Computed values

When SrLaGa3 [Cmcm] is calculated with r2SCAN+rVV10, the volume is 26.2 Å³/atom.

We ran r2SCAN+U on Ca6CdMnO8 [P4/mmm] and found that its volume is 13.3 Å³/atom.

When Rb2LaCl5 [Pnma] is calculated with DFT-r2SCAN, the volume is 30.8 Å³/atom.

We ran DFT-r2SCAN on RbAg2Sc3Te6 [C2/m] and found that its volume is 31.6 Å³/atom.

When Hf2Sb3Te [Pnnm] is calculated with r2SCAN+rVV10, the volume is 24.4 Å³/atom.

We ran DFT-r2SCAN on RhZn4 [I4/m] and found that its volume is 13.6 Å³/atom.

When Li3V2(HPO4)2(PO4)2 [P1] is calculated with r2SCAN+U, the volume is 10.2 Å³/atom.

We ran DFT-r2SCAN on Nb3Al2C [P4132] and found that its volume is 14.9 Å³/atom.